Relaxed structures from a DFT study of these cases:
- the reaction Sn(NH2)2* + F* + NH3(g) → Sn(NH2)3* + HF(g) at a top Sn atom (originally bonded to 6 F) on SnF4(001)
- the reaction Sn(NH2)3* + F* → Sn vacancy + SnF(NH2)3(g) at a top Sn atom (originally bonded to 6 F) on SnF4(001)
- the reaction Sn* + 4 F* → Sn vacancy + SnF4(g) at a top Sn atom (originally bonded to 6 F) on SnF4(001)
- the reaction Sn* + 4 F* + 3 NH3(g) → Sn vacancy + SnF(NH2)3(g) + 3 HF(g) at a top Sn atom (originally bonded to 6 F) on SnF4(001)
- the etch reaction SnF4(s) + 3 NH3(g) → SnF(NH2)3(g) + 3 HF(g) of bulk SnF4 (I4/mmm)
- a top Sn atom (originally bonded to 6 F) carrying 2 NH2 (the surface has 2 F fewer) on SnF4(001)
- a top Sn atom (originally bonded to 6 F) carrying 3 NH2 (the surface has 3 F fewer) on SnF4(001)

They can include metastable forms and reference structures, such as a clean host or a free molecule. Learned potentials proposed many of the starting structures, and made any amorphous part.

A slab (117 F, 6 H, 3 N and 30 Sn atoms), relaxed in r2SCAN+rVV10 with the first 40 atoms held:
156
Lattice="12.8433 0 0 0.0001 12.8432 0 0 0 30" pbc="T T F"
F 6.421 -0.001 6
F 2.568 1.284 6
F 11.558 2.568 6
F 7.705 3.852 6
F 3.853 5.136 6
F 0 6.421 6
F 8.99 7.705 6
F 5.137 8.99 6
F 1.284 10.274 6
F 10.274 11.558 6
Sn 6.421 -0.001 7.871
F 4.495 0.642 7.851
F 10.916 0.641 7.852
Sn 2.568 1.284 7.872
F 0.641 1.926 7.852
F 7.064 1.926 7.851
Sn 11.558 2.568 7.872
F 3.21 3.21 7.852
F 9.632 3.211 7.852
Sn 7.705 3.852 7.872
F 5.779 4.495 7.852
F 12.201 4.494 7.852
Sn 3.852 5.137 7.872
F 1.926 5.779 7.852
F 8.348 5.779 7.852
Sn -0.001 6.421 7.871
F 4.495 7.063 7.851
F 10.916 7.063 7.852
Sn 8.99 7.705 7.872
F 0.642 8.347 7.852
F 7.063 8.348 7.852
Sn 5.137 8.989 7.872
F 3.21 9.632 7.852
F 9.633 9.632 7.852
Sn 1.284 10.274 7.872
F 5.779 10.916 7.852
F 12.201 10.916 7.852
Sn 10.274 11.558 7.872
F 1.927 12.2 7.852
F 8.348 12.2 7.852
F 12.836 -0.001 9.818
F 2.572 1.278 9.761
F 8.985 1.278 9.803
F 5.145 2.561 9.838
F 11.553 2.564 9.761
F 1.287 3.849 9.821
F 7.707 3.847 9.761
F 3.855 5.135 9.761
F 10.27 5.131 9.818
F 6.422 6.424 9.823
F 12.841 6.422 9.761
F 2.574 7.707 9.813
F 8.987 7.711 9.761
F 5.14 8.997 9.762
F 11.552 9.001 9.817
F 1.288 10.278 9.761
F 7.702 10.284 9.805
F 3.863 11.561 9.778
F 10.267 11.561 9.762
F 6.423 12.839 9.761
Sn -0.001 0.001 11.708
F 4.507 0.633 11.717
F 10.909 0.633 11.71
Sn 8.991 1.282 11.692
F 0.64 1.927 11.708
F 7.067 1.908 11.729
Sn 5.141 2.569 11.728
F 3.211 3.2 11.713
F 9.628 3.204 11.712
Sn 1.287 3.852 11.712
F 5.786 4.493 11.714
F 12.2 4.49 11.706
Sn 10.275 5.137 11.708
F 1.925 5.779 11.704
F 8.349 5.78 11.714
Sn 6.422 6.422 11.713
F 4.496 7.07 11.712
F 10.912 7.067 11.697
Sn 2.568 7.707 11.704
F 0.643 8.352 11.694
F 7.061 8.356 11.706
Sn 11.557 8.991 11.707
F 3.222 9.637 11.695
F 9.628 9.646 11.714
Sn 7.703 10.275 11.693
F 5.779 10.929 11.718
F 12.194 10.921 11.718
Sn 3.851 11.561 11.666
F 1.93 12.204 11.686
F 8.338 12.202 11.724
F 0.012 0.006 13.593
F 9.019 1.271 13.586
F 5.147 2.57 13.612
F 1.278 3.851 13.598
F 10.284 5.142 13.591
F 6.424 6.435 13.596
F 2.556 7.702 13.587
F 11.57 8.985 13.591
F 7.691 10.261 13.587
F 3.809 11.57 13.559
F 2.584 1.296 13.721
F 11.547 2.555 13.716
F 7.703 3.818 13.741
F 3.849 5.109 13.695
F 12.828 6.424 13.707
F 9.006 7.739 13.711
F 1.31 10.264 13.696
F 5.134 9.031 13.752
F 10.226 11.555 13.777
F 6.441 12.823 13.874
H 8.438 1.462 15.343
H 4.395 11.386 15.261
H 7.886 10.755 15.405
F 8.168 5.829 15.535
F 4.663 7.018 15.54
F 12.26 11.102 15.537
F 10.66 0.725 15.645
Sn 2.577 1.311 15.612
F 0.585 1.757 15.598
Sn 11.566 2.576 15.607
Sn 7.689 3.831 15.648
F 5.704 4.317 15.633
F 12.408 4.427 15.631
Sn 3.854 5.16 15.586
F 1.977 5.953 15.587
Sn -0.001 6.418 15.597
F 10.85 6.825 15.646
Sn 8.998 7.667 15.601
F 0.419 8.412 15.63
F 7.158 8.598 15.62
Sn 1.259 10.267 15.587
F 2.158 12.128 15.594
F 4.567 0.979 15.697
F 3.006 3.3 15.659
F 9.761 3.499 15.659
Sn 5.122 9.012 15.659
F 3.053 9.313 15.681
F 9.966 9.462 15.696
Sn 10.261 11.529 15.682
Sn 6.436 12.827 15.809
N 7.659 1.733 15.948
N 5.123 11.116 15.926
N 8.164 11.533 16.008
H 7.984 1.673 16.918
H 4.731 11.219 16.867
H 8.098 11.201 16.975
F 2.496 1.241 17.483
F 11.574 2.525 17.481
F 7.719 4.097 17.521
F 3.845 5.201 17.458
F 0.026 6.419 17.469
F 8.925 7.663 17.475
F 5.175 8.746 17.532
F 1.252 10.348 17.459
F 10.558 11.57 17.552
F 6.277 0.084 17.731

A molecule (1 F, 6 H, 3 N and 1 Sn atoms), relaxed in r2SCAN+rVV10:
11
pbc="F F F"
Sn 0.088 -0.21 0.05
F 0.812 -1.969 0.444
N 1.027 0.536 -1.567
H 1.764 1.183 -1.31
H 1.444 -0.185 -2.143
N -1.884 -0.4 -0.313
H -2.089 -0.36 -1.304
H -2.259 -1.272 0.039
N 0.406 0.975 1.646
H -0.435 1.09 2.2
H 1.126 0.612 2.259
